Calculated properties

* gaseous NbF3Cl2, name: dichlorotrifluoroniobium: ωB97X-D3(BJ) smallest F–Nb–F bond angle 87 °, widest F–Nb–F angle 175 °